DFT results

| crystal | space group | system | functional | remark | computed VBM–CBM gap [eV] |
|---|---|---|---|---|---|
| ordered Ba0.25Sr0.75O | Pm-3m | - | TASK | - | 4.0 |
| ZrGeO4 | R-3m | on the lattice of ZrHfO4 | PBE0@PBE | - | 3.0 |
| Os3Al | Fm-3m | - | vdW-DF-cx | - | 0.0 |
| Ni4Au2CuAgPb8 | C2/m | at 1 GPa | DFT-r2SCAN | - | 0.0 |
| C2H8N2 | P21/c | at 1 GPa | TASK | - | 6.5 |
| cubic Laves phase CaPt2 | - | - | DFT-r2SCAN | - | 0.0 |
| Hf6VSb2 | P-62m | at 6 GPa | DFT-HSE06 | - | 0.0 |
| ordered Cs0.4Na0.2Li0.4Br | P1 | +1.5% uniaxial strain along [100] | PBEsol+D3(BJ) | doubtful: the cell's symmetry or starting geometry may have kept it from a lower structure | 4.1 |